According to DFT (r2SCAN), the 99Ru Mössbauer effect in Zn₃RuCa₂ in R-3m, No. 166 has a Ru Mössbauer isomer shift with respect to ruthenium metal of -0.36 mm/s, a Ru quadrupole coupling constant of -0.27 mm/s, an EFG tensor eigenvalue Vzz for Ru of -3.55 ×10²¹ V/m² and a Ru quadrupolar asymmetry parameter ηQ of 0.00.
According to DFT (r2SCAN), the 99Ru Mössbauer effect in Zn₄RuLa in Pmma, No. 51 has a Ru Mössbauer isomer shift with respect to ruthenium metal of -0.46 mm/s, a Ru quadrupole coupling constant of 0.97 mm/s, an EFG tensor eigenvalue Vzz for Ru of 12.5 ×10²¹ V/m² and a Ru quadrupolar asymmetry parameter ηQ of 0.64.
At the DFT (r2SCAN) level, the 99Ru Mössbauer effect in RuK₂OF₄ in Pbam, No. 55 shows a Ru Mössbauer isomer shift with respect to ruthenium metal of -0.34 mm/s, a Ru quadrupole coupling constant of 0.14 mm/s, an EFG tensor eigenvalue Vzz for Ru of 1.85 ×10²¹ V/m² and a Ru quadrupolar asymmetry parameter ηQ of 0.33.
According to DFT (r2SCAN), the 99Ru Mössbauer effect in GaRhRuMn in F-43m, No. 216 has a Ru Mössbauer isomer shift with respect to ruthenium metal of -0.45 mm/s, a Ru quadrupole coupling constant of -0.04 mm/s, an EFG tensor eigenvalue Vzz for Ru of -0.55 ×10²¹ V/m² and a Ru quadrupolar asymmetry parameter ηQ of 0.00.
According to DFT (r2SCAN), the 99Ru Mössbauer effect in Ru₂TbGe₂ in I4/mmm, No. 139 has a Ru Mössbauer isomer shift with respect to ruthenium metal of -0.45 mm/s, a Ru quadrupole coupling constant of 0.35 mm/s, an EFG tensor eigenvalue Vzz for Ru of 4.54 ×10²¹ V/m² and a Ru quadrupolar asymmetry parameter ηQ of 0.00.
At the DFT (r2SCAN) level, the 99Ru Mössbauer spectrum of LiGd2Ru in Fm-3m shows a Ru Mössbauer isomer shift with respect to ruthenium metal of 0.15 mm/s and a Ru quadrupole coupling constant of 0.00 mm/s.
At the DFT (r2SCAN) level, the 99Ru Mössbauer effect in RuFe₂Hf₃ in P4/mmm, No. 123 shows a Ru Mössbauer isomer shift with respect to ruthenium metal of -0.04 mm/s, a Ru quadrupole coupling constant of 0.01 mm/s, an EFG tensor eigenvalue Vzz for Ru of 0.10 ×10²¹ V/m² and a Ru quadrupolar asymmetry parameter ηQ of 0.00.
At the DFT (r2SCAN) level, the 99Ru Mössbauer effect in double perovskite RuLuSr₂O₆ shows a Ru Mössbauer isomer shift with respect to ruthenium metal of 0.07 mm/s, a Ru quadrupole coupling constant of 0.03 mm/s, an EFG tensor eigenvalue Vzz for Ru of 0.38 ×10²¹ V/m² and a Ru quadrupolar asymmetry parameter ηQ of 1.
At the DFT (r2SCAN) level, the 99Ru Mössbauer spectrum of FeRuP in Pnma shows a Ru Mössbauer isomer shift with respect to ruthenium metal of -0.61 mm/s, a Ru quadrupole coupling constant of -0.34 mm/s, an EFG tensor eigenvalue Vzz for Ru of -4.42 ×10²¹ V/m² and a Ru quadrupolar asymmetry parameter ηQ of 0.86.
According to DFT (r2SCAN), the 99Ru Mössbauer effect in RuNiCoW in Pmmm, No. 47 has a Ru Mössbauer isomer shift with respect to ruthenium metal of 0.06 mm/s, a Ru quadrupole coupling constant of -0.16 mm/s, an EFG tensor eigenvalue Vzz for Ru of -2.11 ×10²¹ V/m² and a Ru quadrupolar asymmetry parameter ηQ of 0.59.
At the r²SCAN+rVV10 level, the 99Ru Mössbauer spectrum of TlRuCl6 in C2/c shows a Ru Mössbauer isomer shift with respect to ruthenium metal of -0.21 mm/s, a Ru quadrupole coupling constant of -0.26 mm/s, an EFG tensor eigenvalue Vzz for Ru of -3.42 ×10²¹ V/m² and a Ru quadrupolar asymmetry parameter ηQ of 0.30.
At the DFT (r2SCAN) level, the 99Ru Mössbauer spectrum of Mg8RuZn2 in C2/m shows a Ru Mössbauer isomer shift with respect to ruthenium metal of -0.43 mm/s, a Ru quadrupole coupling constant of -0.19 mm/s, an EFG tensor eigenvalue Vzz for Ru of -2.46 ×10²¹ V/m² and a Ru quadrupolar asymmetry parameter ηQ of 0.40.
At the DFT (r2SCAN) level, the 99Ru Mössbauer spectrum of LaRu2GeN in Cmcm shows a Ru Mössbauer isomer shift with respect to ruthenium metal of -0.33 mm/s, a Ru quadrupole coupling constant of 0.46 mm/s, an EFG tensor eigenvalue Vzz for Ru of 5.95 ×10²¹ V/m² and a Ru quadrupolar asymmetry parameter ηQ of 0.90.
According to DFT (r2SCAN), the 99Ru Mössbauer spectrum of MgRuRhSi in F-43m has a Ru Mössbauer isomer shift with respect to ruthenium metal of -0.54 mm/s and a Ru quadrupole coupling constant of 0.00 mm/s.
At the DFT (r2SCAN) level, the 99Ru Mössbauer effect in RuMnCr in Imma, No. 74 shows a Ru Mössbauer isomer shift with respect to ruthenium metal of -0.13 mm/s, a Ru quadrupole coupling constant of -0.11 mm/s, an EFG tensor eigenvalue Vzz for Ru of -1.43 ×10²¹ V/m² and a Ru quadrupolar asymmetry parameter ηQ of 0.89.
According to r²SCAN+rVV10, the 99Ru Mössbauer effect in RuRb₅O₄ in P4/nmm, No. 129 has a Ru Mössbauer isomer shift with respect to ruthenium metal of 0.29 mm/s.
At the DFT (r2SCAN) level, the 99Ru Mössbauer effect in RuCoSb₄ in P2/m, No. 10 shows a Ru Mössbauer isomer shift with respect to ruthenium metal of -0.56 mm/s, a Ru quadrupole coupling constant of 1.16 mm/s, an EFG tensor eigenvalue Vzz for Ru of 15.0 ×10²¹ V/m² and a Ru quadrupolar asymmetry parameter ηQ of 0.80.
According to DFT (r2SCAN), the 99Ru Mössbauer spectrum of Ba3RuO7 in P4/mbm has a Ru Mössbauer isomer shift with respect to ruthenium metal of 0.79 mm/s, a Ru quadrupole coupling constant of -0.18 mm/s, an EFG tensor eigenvalue Vzz for Ru of -2.37 ×10²¹ V/m² and a Ru quadrupolar asymmetry parameter ηQ of 0.82.
According to DFT (r2SCAN), the 99Ru Mössbauer effect in PtRu₂Y₃ in P4/mmm, No. 123 has a Ru Mössbauer isomer shift with respect to ruthenium metal of -0.20 mm/s, a Ru quadrupole coupling constant of 0.07 mm/s, an EFG tensor eigenvalue Vzz for Ru of 0.95 ×10²¹ V/m² and a Ru quadrupolar asymmetry parameter ηQ of 0.00.
According to DFT (r2SCAN), the 99Ru Mössbauer spectrum of Sc4Ru2PtIn in R-3m has a Ru Mössbauer isomer shift with respect to ruthenium metal of -0.08 mm/s, a Ru quadrupole coupling constant of -0.12 mm/s, an EFG tensor eigenvalue Vzz for Ru of -1.49 ×10²¹ V/m² and a Ru quadrupolar asymmetry parameter ηQ of 0.00.
According to DFT (r2SCAN), the 99Ru Mössbauer spectrum of Sc6RuCu in I4/mmm has a Ru Mössbauer isomer shift with respect to ruthenium metal of 0.18 mm/s, a Ru quadrupole coupling constant of -0.27 mm/s, an EFG tensor eigenvalue Vzz for Ru of -3.51 ×10²¹ V/m² and a Ru quadrupolar asymmetry parameter ηQ of 0.00.
According to DFT (r2SCAN), the 99Ru Mössbauer spectrum of Mg2FeRuGe2 in Ibam has a Ru Mössbauer isomer shift with respect to ruthenium metal of -0.43 mm/s, a Ru quadrupole coupling constant of 0.42 mm/s, an EFG tensor eigenvalue Vzz for Ru of 5.36 ×10²¹ V/m² and a Ru quadrupolar asymmetry parameter ηQ of 0.90.
According to DFT (r2SCAN), the 99Ru Mössbauer effect in RuSr₂LiN₄ in P2₁/m, No. 11 has a Ru Mössbauer isomer shift with respect to ruthenium metal of 0.74 mm/s, a Ru quadrupole coupling constant of -0.56 mm/s, an EFG tensor eigenvalue Vzz for Ru of -7.26 ×10²¹ V/m² and a Ru quadrupolar asymmetry parameter ηQ of 0.02.
At the DFT (r2SCAN) level, the 99Ru Mössbauer effect in RuMnMg₂As₂ in Ibam, No. 72 shows a Ru Mössbauer isomer shift with respect to ruthenium metal of -0.66 mm/s, a Ru quadrupole coupling constant of 0.22 mm/s, an EFG tensor eigenvalue Vzz for Ru of 2.79 ×10²¹ V/m² and a Ru quadrupolar asymmetry parameter ηQ of 0.17.